[r2SCAN+rVV10] N2H4 adsorption on fluorinated monoclinic HfO2(001), bridging F coverage 7.6 nm⁻², coverage 0.95 per nm², intact (remark: not checked against measurements; one of several forms of this termination; the surface is metastable, as it has a lower form): adsorption energy (negative if bound) = -2.18 eV
[vdW-DF2] trisilylamine adsorbed on Ir(111), with a quarter layer of O in fcc hollows (2×2), coverage 0.98 per nm², intact (remark: not checked against measurements; at best metastable, as a reacted form is lower in r2SCAN+rVV10): adsorption energy (negative if bound) = -0.53 eV
[RPBE-D3//r2SCAN+rVV10] Co(EtCp)2 adsorbed on hydroxylated α-Al2O3(0001), with 15.3 bridging OH per nm², coverage 0.73 per nm², intact (remark: not checked against measurements): adsorption energy (negative if bound) = -1.04 eV
[rev-vdW-DF2//r2SCAN+rVV10] TaCl5-adsorbed hydroxylated anatase TiO2 (001) surface, 4.7 terminal OH groups/nm², coverage 0.78 per nm², intact (remark: not checked against measurements; the real surface's reconstruction is left out): adsorption energy (negative if bound) = -1.28 eV
[rev-vdW-DF2] NbF5 adsorbed on bare Cu(111), coverage 1.14 per nm², intact (remark: the same calculation in r2SCAN+rVV10 missed its lab check; counts from the monomer, though the vapour can be largely dimers): adsorption energy (negative if bound) = -0.29 eV
[rev-vdW-DF2] GeH4 on unpassivated TiN(100), coverage 0.86 per nm², intact (remark: the same calculation in r2SCAN+rVV10 missed its lab check; the program warned about an electronic state): adsorption energy (negative if bound) = -0.36 eV
[r2SCAN+rVV10] HF on amorphous SiO2 with 4.1 Si-CH3 groups/nm², coverage 0.69 per nm², intact (remark: not checked against measurements; one small patch, and a learned potential made the glass): adsorption energy (negative if bound) = -0.48 eV
[RPBE-D3//r2SCAN+rVV10] InCl3 adsorbed on Si(100)-(2×1), with one OH and one H on each dimer, and every OH on the same side of the row, coverage 0.85 per nm², intact (remark: not checked against measurements; counts from the monomer, though the vapour can be largely dimers): adsorption energy (negative if bound) = -1.15 eV
[r2SCAN+rVV10] NH3 adsorption complex on clean Ti(0001), coverage 0.84 per nm², intact (remark: this method missed its lab check; the slab's magnetism is unchecked; the slab's magnetism is probably much exaggerated): adsorption energy (negative if bound) = -1.00 eV
[RPA@PBEsol//r2SCAN+rVV10] BCl3 adsorption complex on clean Ru(0001), coverage 0.99 per nm², intact (remark: not checked against measurements; at best metastable, as a reacted form is lower in r2SCAN+rVV10): adsorption energy (negative if bound) = -1.31 eV
[RPA@PBEsol//r2SCAN+rVV10] AlMe2Cl adsorbed on bare 4H-SiC(11-20), coverage 0.93 per nm², intact (remark: not checked against measurements; counts from the monomer, though the vapour can be largely dimers): adsorption energy (negative if bound) = -3.08 eV
[rev-vdW-DF2] NH3 adsorbed on the Co/Si termination of CoSi2(110) (remark: this method missed its lab check): adsorption energy (negative if bound) = -1.03 eV
[rev-vdW-DF2] CF adsorption complex on clean Co(0001), coverage 1.19 per nm², intact (remark: the same calculation in r2SCAN+rVV10 missed its lab check): adsorption energy (negative if bound) = -4.79 eV
[r2SCAN+rVV10] (benzene)(1,3-cyclohexadiene)ruthenium adsorbed on Si0.5Ge0.5(100)-(2×1), with one H on each dimer atom, coverage 0.82 per nm², intact (remark: not checked against measurements; one random arrangement of the alloy; at best metastable, as a reacted form is lower in r2SCAN+rVV10): adsorption energy (negative if bound) = -0.59 eV
[rev-vdW-DF2] Mo(CH2CHCH2)Cp(CO)2 adsorbed on Mo(111) (remark: this method missed its lab check; some starts fell apart, so it may be short-lived): adsorption energy (negative if bound) = -3.90 eV, formation energy (against Mo(s), CH4(g), H2O(g) and H2(g)) = 8.60 eV
[RPBE//rev-vdW-DF2] Al(N(CH3)2)Cl2 adsorbed on Al/Rh-terminated RhAl(110) (remark: the same calculation in rev-vdW-DF2 missed its lab check): adsorption energy (negative if bound) = -1.00 eV, formation energy (against Al(s), CH4(g), NH3(g), HCl(g) and H2(g)) = -0.98 eV